DFT results

- Rh₅IrGa₆ [Immm], 193Ir Mössbauer spectrum: DFT-r2SCAN δ_IS (Ir, rel. to Ir metal) -1.13 mm/s
- Hf₂Pt₉Bi [P4/mmm]: DFT-r2SCAN E_f -0.76 eV per atom
- Na₆FeBr₂Cl₆ [Fm3̄m]: r2SCAN+U+rVV10 shifted to the HSE06 gap n_∞ 1.64, high-frequency dielectric constant ε_∞ 2.69, 589 nm refractive index 1.66, V-number 42, photon energy hν at the 1 per micron onset of direct absorption 5.29 eV, calculated offset of the absorption onset above the band gap 1.32 eV
- La₆Al₂C [Fm3̄m]: DFT-r2SCAN La 5d orbital occupancy per atom 2.2, lanthanum 5d band centre (filled states only, Fermi level at zero) -1.48 eV, La 4f orbital occupancy per atom 0.1, lanthanum 4f band centre (filled states only, Fermi level at zero) -1.31 eV, Al 3p orbital occupancy per atom 2.2, aluminum 3p band centre (filled states only, Fermi level at zero) -1.08 eV
- Sr₃Ga₃Si [C2/m]: DFT-r2SCAN Ga 4s orbital occupancy per atom 1.4, gallium 4s band centre (filled states only, Fermi level at zero) -5.87 eV, Ga 4p orbital occupancy per atom 2.6, gallium 4p band centre (filled states only, Fermi level at zero) -1.94 eV, Si 3p orbital occupancy per atom 3.2, silicon 3p band centre (filled states only, Fermi level at zero) -3.12 eV
- C₂H₆AlBr₃Te [Pbcm]: r2SCAN+rVV10 shifted to the HSE06 gap photon energy hν at the 1 per micron onset of direct absorption 4.80 eV, calculated offset of the absorption onset above the band gap 0.19 eV, photon energy hν at the 10 per micron onset of direct absorption 5.54 eV, linear absorption coefficient (direct transitions, 589 nm) 0.00 per μm, ideal solar conversion efficiency of a 0.5 micron thick PV cell without phonon-assisted absorption 0.0 %
- CaCoOsO6 [P312]: r2SCAN+U shifted to the HSE06 gap n_∞ 2.61, high-frequency dielectric constant ε_∞ 6.82, 589 nm refractive index 3.18, Δn(λ → ∞) 0.322, refractive-index anisotropy at 589 nm 0.610, photon energy hν at the 1 per micron onset of direct absorption 1.51 eV
- LiCu₅Br₁₂ [C2/m]: r2SCAN+rVV10 shifted to the HSE06 gap calculated offset of the absorption onset above the band gap 0.05 eV, photon energy hν at the 10 per micron onset of direct absorption 0.62 eV, linear absorption coefficient (direct transitions, 589 nm) 20 per μm, ideal solar conversion efficiency of a 0.5 micron thick PV cell without phonon-assisted absorption 16.6 %
- Mg₁₂CuIn₃ [P4/mmm]: DFT-r2SCAN E_f -0.07 eV per atom
- BiPtAlO6 [P-31c]: DFT-r2SCAN density of states at the Fermi level 0.063 per eV per atom
- Sr₂Pd₃Ga₄Al [P4̄m2]: DFT-r2SCAN K_0 80 GPa
- Ga₄Al₂O₉ [P3̄c1]: DFT-r2SCAN Ga 4s orbital occupancy per atom 0.5, centre of gravity of the occupied Ga 4s states with respect to the top of the valence band -5.58 eV, Ga 4p orbital occupancy per atom 0.7, centre of gravity of the occupied Ga 4p states with respect to the top of the valence band -3.51 eV, Al 3p orbital occupancy per atom 0.6, centre of gravity of the occupied Al 3p states with respect to the top of the valence band -3.44 eV